Calculated properties

LaTiRh2Zn (I-4m2) by SevenNet-l3i5 (machine-learned potential) → B0 126 GPa